First-principles data

ReFeP in #62, (010) facet, 7.5 Å film | LDA | density of states within about 0.2 eV of the Fermi energy: 0.916 states/eV per atom | near-EF spin polarization: -18.19 % | maximum spin magnetic moment on a single atom: 1.529 Bohr magnetons
Hf5TaFe4 in #123, (110) facet, 4.4 Å film | HSE06 | density of states within about 0.2 eV of the Fermi energy: 0.670 states/eV per atom
Mg3RhCu2In3, (10-10) film, about 13 Å thick (on the ordered crystal's own axes), with Hg for the outermost In | AM05 | density of states within about 0.2 eV of the Fermi energy: 0.418 states/eV per atom
La4GeP2 in Cmcm, (110) surface, 8.1 Å film | HSEsol | density of states within about 0.2 eV of the Fermi energy: 0.642 states/eV per atom
Zr3Ru2Si4 in #12, (010) facet, 8.0 Å film | r2SCAN | density of states within about 0.2 eV of the Fermi energy: 0.659 states/eV per atom
Sn3AsTe2, (110) film, about 12 Å thick (on the ordered crystal's own axes), with Pb for the outermost Sn | HSE06 (remark: doubtful) | density of states within about 0.2 eV of the Fermi energy: 0.345 states/eV per atom
TiCoGe, (10-10) film, about 10 Å thick (on the ordered crystal's own axes), with Ni for the outermost Co | PBEsol | density of states within about 0.2 eV of the Fermi energy: 1.031 states/eV per atom
NiAl2 in #12, (100) facet, 19.3 Å film | r2SCAN (remark: doubtful) | density of states within about 0.2 eV of the Fermi energy: 0.449 states/eV per atom
Rh4Co in R-3m, (10-11) surface, 9.2 Å film | BEEF-vdW | density of states within about 0.2 eV of the Fermi energy: 1.569 states/eV per atom | near-EF spin polarization: -10.61 % | maximum spin magnetic moment on a single atom: 1.823 Bohr magnetons
MgScAu2 in #194, (10-10) facet, 11.8 Å film | HSEsol | density of states within about 0.2 eV of the Fermi energy: 0.474 states/eV per atom
Pd3Ag4 in Immm, (100) surface, 4.2 Å film | r²SCAN+D3(BJ)-ATM (remark: doubtful) | density of states within about 0.2 eV of the Fermi energy: 0.456 states/eV per atom
Au2Ga2Sn in P63/mmc, (0001) surface, 12.8 Å film | OFR2 (remark: doubtful) | density of states within about 0.2 eV of the Fermi energy: 0.434 states/eV per atom
La2Pd4P3 in #119 | PBEsol | density of states within about 0.2 eV of the Fermi energy: 0.212 states/eV per atom | VRH shear modulus G: 52.80 GPa | polycrystalline Young's modulus (Hill): 140.4 GPa | second-order elastic constant C11: 222.7 GPa | second-order elastic constant C12: 87.63 GPa | second-order elastic constant C13: 95.51 GPa
SrMgZnGe2 in #119, (100) facet, 10.9 Å film | r2SCAN | density of states within about 0.2 eV of the Fermi energy: 0.364 states/eV per atom
BaNiCu2 in #166, (11-20) facet, 6.2 Å film | BLYP | density of states within about 0.2 eV of the Fermi energy: 0.733 states/eV per atom
La2ScTe2S2 in I4/mmm, (100) surface, 7.2 Å film | LDA | density of states within about 0.2 eV of the Fermi energy: 0.497 states/eV per atom
VPd3 in #194, (0001) facet, 6.6 Å film | r2SCAN | density of states within about 0.2 eV of the Fermi energy: 0.703 states/eV per atom | near-EF spin polarization: 58.37 % | maximum spin magnetic moment on a single atom: 2.111 Bohr magnetons
CaPdMnGe2 in #119, (100) facet, 8.3 Å film | PBEsol | density of states within about 0.2 eV of the Fermi energy: 0.464 states/eV per atom | maximum spin magnetic moment on a single atom: 3.419 Bohr magnetons
TiPd4Al3 in #166 | r2SCAN | density of states within about 0.2 eV of the Fermi energy: 0.476 states/eV per atom
Y3Au2Zn, (110) film, about 13 Å thick, with Ag for the outermost Au | r2SCAN | density of states within about 0.2 eV of the Fermi energy: 0.703 states/eV per atom
IrCu, (110) film, about 8 Å thick ({110} on the underlying tetragonal axes) | LDA | density of states within about 0.2 eV of the Fermi energy: 1.111 states/eV per atom
calcium copper oxychloride in #139, (100) facet, 5.7 Å film | PBEsol | density of states within about 0.2 eV of the Fermi energy: 0.337 states/eV per atom
Fe2Co2Ge in #166, (0001) facet, 4.1 Å film | r2SCAN | density of states within about 0.2 eV of the Fermi energy: 0.650 states/eV per atom | near-EF spin polarization: -54.87 % | maximum spin magnetic moment on a single atom: 3.184 Bohr magnetons
IrRh3, (111) film, about 11 Å thick, with Co for the outermost Ir | LDA | density of states within about 0.2 eV of the Fermi energy: 1.528 states/eV per atom | near-EF spin polarization: -10.44 % | maximum spin magnetic moment on a single atom: 1.678 Bohr magnetons